compound	system	functional	remark	segregation energy from a substitutional site in bulk Al (negative if bound) [eV]
Pb impurity at the Σ9 (221)[1-10] symmetric tilt grain boundary in face-centered cubic Al	substituting on the most open Al site, one solute atom per 0.96 nm²	DFT-r2SCAN	this method missed its lab check	-0.76